Crystal & Symmetry & Case & Theory & Remark & Result \\
\hline
Hf2S3Se & Pm & sheet, 2 layers & optB88-vdW & - & hole mass (harmonic mean over directions) 0.235 m_e \\
Al2Si2S3O3 & P1 & - & r2SCAN+D4 & - & hole mass (harmonic mean over directions) 1.246 m_e; highest zone-centre vibration of the computed cell 878.4 cm⁻¹ \\
Mo2S2SeTe & Pm & sheet, 1 layer & rVV10 & doubtful & hole mass (harmonic mean over directions) 0.729 m_e \\
monoclinic Cd$_{2}$Al$_{8}$As$_{7}$PS$_{2}$ & #6 & - & MS0 & - & hole mass (harmonic mean over directions) 0.352 m_e; median energy of the optical transitions 5.234 eV \\
orthorhombic MgTa$_{2}$Se$_{2}$S$_{2}$ & #58 & - & DFT-LDA & doubtful: the gap is so narrow that the bands may be inverted & hole mass (harmonic mean over directions) 0.631 m_e \\
orthorhombic Cs$_{4}$Pb$_{2}$Cl$_{4}$I$_{3}$Br & #38 & - & BEEF-vdW & - & hole mass (harmonic mean over directions) 0.776 m_e; energy of mixing from Cs2PbCl2Br2 and Cs2PbCl2I2 in the I4/mmm structure 1.631 meV/atom \\
monoclinic Rb$_{4}$SbAsSn$_{2}$H$_{2}$ & #6 & - & GGA-PBEsol & - & hole mass (harmonic mean over directions) 0.344 m_e; energy of mixing from Rb2SbSnH and Rb2AsSnH in the P21/m structure 5.045 meV/atom \\
K3NaCu4S4 & C2/m & - & GGA-PBEsol & - & hole mass (harmonic mean over directions) 0.210 m_e; energy of mixing from KCuS and NaCuS in the P63/mmc structure 9.455 meV/atom \\